At the GLLB-SC level, Tl2ClI in Amm2 (-4.5% uniaxial strain along [100]) shows a hole effective mass m_h* harmonically averaged over directions of 0.370 m₀.
According to DFT-PBEsol, Te2PbO6 in P21/c has a hole effective mass m_h* harmonically averaged over directions of 2.032 m₀.